formula	space group	method	electronic density of states at the Fermi level N(EF) [per eV per atom]
orthorhombic Ho3CrB7	Cmcm	r²SCAN	0.18